GaN/a-Si0.8Y0.2O1.38N0.35 interface
functional: dielectric-dependent PBE0
remark: a learned potential made the glass
theoretical gate dielectric bandgap: 6.768 eV

GaN/a-GaO1.09N0.27 interface
functional: dielectric-dependent PBE0
remark: a learned potential made the glass
theoretical gate dielectric bandgap: 3.634 eV

GaN/a-Nb0.9Ga0.1O2.4 interface
functional: dielectric-dependent PBE0
remark: a learned potential made the glass
theoretical gate dielectric bandgap: 5.409 eV

4H-SiC/a-Hf0.9Y0.1O1.19N0.51 interface
functional: dielectric-dependent PBE0
remark: a learned potential made the glass
theoretical gate dielectric bandgap: 4.319 eV

GaN/a-Ta0.7Ho0.3O2.2 interface
functional: dielectric-dependent PBE0
remark: a learned potential made the glass; 4f levels left out
theoretical gate dielectric bandgap: 5.766 eV

amorphous B1O1.09N0.27 on monolayer MoS2
functional: dielectric-dependent PBE0
remark: a learned potential made the glass; this method failed its lab check
theoretical gate dielectric bandgap: 8.368 eV

4H-SiC/a-Ba0.9Lu0.1O1.05 interface
functional: dielectric-dependent PBE0
remark: a learned potential made the glass
theoretical gate dielectric bandgap: 3.688 eV

GaN/a-YO0.91N0.39 interface
functional: dielectric-dependent PBE0
remark: a learned potential made the glass
theoretical gate dielectric bandgap: 3.440 eV

4H-SiC/a-Tm0.9Ti0.1O1.55 interface
functional: dielectric-dependent PBE0
remark: a learned potential made the glass; 4f levels left out
theoretical gate dielectric bandgap: 5.663 eV

1L MoS2/a-Hf0.8P0.2O1.8N0.2 interface
functional: dielectric-dependent PBE0
remark: a learned potential made the glass; this method failed its lab check
theoretical gate dielectric bandgap: 5.952 eV

Si/a-P0.8Ti0.2O2.4 interface
functional: dielectric-dependent PBE0
remark: a learned potential made the glass; this method failed its lab check
theoretical gate dielectric bandgap: 6.539 eV

1L WS2/a-Sc0.7Zn0.3O1.35 interface
functional: dielectric-dependent PBE0
remark: a learned potential made the glass; this method failed its lab check
theoretical gate dielectric bandgap: 5.223 eV

Ga2AsSb/a-La0.8Mg0.2O1.4 interface
functional: dielectric-dependent PBE0
remark: a learned potential made the glass; this method failed its lab check
theoretical gate dielectric bandgap: 5.193 eV

Si/a-Ga0.9Nb0.1O1.6 interface
functional: dielectric-dependent PBE0
remark: a learned potential made the glass; this method failed its lab check
theoretical gate dielectric bandgap: 5.134 eV

GaN/a-Hf0.6Y0.4O1.8 interface
functional: dielectric-dependent PBE0
remark: a learned potential made the glass
theoretical gate dielectric bandgap: 6.225 eV

GaN/a-Ti0.7Si0.3O1.22N0.52 interface
functional: dielectric-dependent PBE0
remark: a learned potential made the glass
theoretical gate dielectric bandgap: 3.910 eV

amorphous Tm0.8Ta0.2O1.7 on monolayer MoS2
functional: dielectric-dependent PBE0
remark: a learned potential made the glass; this method failed its lab check; 4f levels left out
theoretical gate dielectric bandgap: 5.847 eV

3C-SiC/a-ZrO1.71N0.19 interface
functional: dielectric-dependent PBE0
remark: a learned potential made the glass; this method failed its lab check
theoretical gate dielectric bandgap: 4.736 eV

amorphous Ti0.9Be0.1O1.9 on GaN
functional: dielectric-dependent PBE0
remark: a learned potential made the glass
theoretical gate dielectric bandgap: 4.741 eV

amorphous Ta0.9La0.1O1.75N0.44 on 4H-SiC
functional: dielectric-dependent PBE0
remark: a learned potential made the glass
theoretical gate dielectric bandgap: 4.388 eV

amorphous Si1O1.45N0.36 on GaN
functional: dielectric-dependent PBE0
remark: a learned potential made the glass
theoretical gate dielectric bandgap: 7.398 eV

GaN/a-Y0.8Sr0.2O1.02N0.25 interface
functional: dielectric-dependent PBE0
remark: a learned potential made the glass
theoretical gate dielectric bandgap: 3.598 eV

GaN/a-Sc0.8La0.2O1.09N0.27 interface
functional: dielectric-dependent PBE0
remark: a learned potential made the glass
theoretical gate dielectric bandgap: 4.186 eV

InAs/a-B2Sr2O5 interface
functional: dielectric-dependent PBE0
remark: a learned potential made the glass; this method failed its lab check
theoretical gate dielectric bandgap: 6.731 eV

4H-SiC/a-Si0.9Zr0.1O1.22N0.52 interface
functional: dielectric-dependent PBE0
remark: a learned potential made the glass
theoretical gate dielectric bandgap: 6.693 eV

4H-SiC/a-Sc0.5Si0.5O1.5N0.17 interface
functional: dielectric-dependent PBE0
remark: a learned potential made the glass
theoretical gate dielectric bandgap: 6.582 eV

4H-SiC/a-B0.6Y0.4O0.91N0.39 interface
functional: dielectric-dependent PBE0
remark: a learned potential made the glass
theoretical gate dielectric bandgap: 5.611 eV

SiGe/a-HfSiO4 interface
functional: dielectric-dependent PBE0
remark: a learned potential made the glass; this method failed its lab check
theoretical gate dielectric bandgap: 7.560 eV

4H-SiC/a-Si0.6B0.4O1.8 interface
functional: dielectric-dependent PBE0
remark: a learned potential made the glass
theoretical gate dielectric bandgap: 10.394 eV

GaN/a-Ta0.5Ti0.5O1.64N0.41 interface
functional: dielectric-dependent PBE0
remark: a learned potential made the glass
theoretical gate dielectric bandgap: 3.689 eV

GaN/a-Sc0.6Si0.4O1.03N0.44 interface
functional: dielectric-dependent PBE0
remark: a learned potential made the glass
theoretical gate dielectric bandgap: 5.289 eV

amorphous Nb0.7Ga0.3O2.2 on 4H-SiC
functional: dielectric-dependent PBE0
remark: a learned potential made the glass
theoretical gate dielectric bandgap: 5.668 eV